Simulation summary

formula & case & functional & remark & E_vac − E_VBM(bulk) at the positive polar surface [eV] & ionization energy from the bulk VBM at the negative polar surface [eV] \\
\hline
Pca2_1 HfO2 (101) slab in vacuum (12 cation layers) & polar direction c, 36 Å² surface cell with 1 F⁻ attached to the positive face and 1 O exchanged for F on the negative face & one-shot HSE06 on r2SCAN+rVV10 orbitals and geometries & this method missed its lab check; the k-mesh can miss a band edge & 7.83 & 8.23 \\